Computed values

Formula; System; Functional; Remark; Result
HfO₂/SiO₂/Si(110); Si dangling bond (backed by three Si, a centre of the Pb family) near the interface, 0.6 Å into the Si from interface 4, the lower (110) face of Si against SiO2, total charge 0, reaction: Si• + H2 → Si-H + H; RPBE; "one path at one site in one model; the released atom ends up bonded, not free; the same calculation in HSE06 missed its lab check"; "formation energy of the initial state from the neutral dangling bond and gas-phase H₂ 0.28 eV; saddle-point energy relative to the neutral dangling bond and H₂ at infinite separation 1.11 eV; ΔE_FS vs. DB⁰ + H₂(g) 0.58 eV"
Si dangling bond (backed by three O) near the interface of SiO2 on Si(001) under 1.5% biaxial compression; 3.6 Å into the amorphous SiO2 from interface 2, total charge 0, reaction: Si• + H2 → Si-H + H; r2SCAN; "one path at one site in one model; the same calculation in HSE06 missed its lab check"; "formation energy of the initial state from the neutral dangling bond and gas-phase H₂ -0.02 eV; saddle-point energy relative to the neutral dangling bond and H₂ at infinite separation 0.44 eV; ΔE_FS vs. DB⁰ + H₂(g) 0.36 eV; reaction energy for infinitely separated reactants and products 0.43 eV"
O_2Ge≡Si• center near the SiO₂/Ge(001) interface; 1.1 Å into the amorphous SiO2 from interface 2, total charge 0, reaction: Si• + H2 → Si-H + H; r²SCAN+rVV10; "one path at one site in one model; the bonds that change differ from those named; the released atom ends up bonded, not free; an end point may not be fully relaxed; the path dips below its start; the same calculation in HSE06 missed its lab check"; formation energy of the initial state from the neutral dangling bond and gas-phase H₂ -0.71 eV